Simulation summary

compound	space group	method	mean phonon thermal conductivity κ_ph at a temperature of 300 K [W/m-K]	κ_L perpendicular to c at 300 K [W/m-K]	c-axis κ_lat at 300 K [W/m-K]	lattice thermal conductivity (κ_xx + κ_yy + κ_zz)/3 at 300 K with one isotope per element [W/m-K]
LiMgTeI	R3m	r2SCAN meta-GGA	3.924	4.398	2.975	3.979